## GaAl5Sb4As2 [Pm]
HSE06@PBE results
theoretical band gap: 1.52 eV

## alpha-quartz GeO2 [P3221], (0001) face, t_film = 9.6 Å
HSE06 results
theoretical band gap: 5.12 eV
observed: bulk GeO2 (hexagonal, quartz type, P3121): band gap = 6.6 eV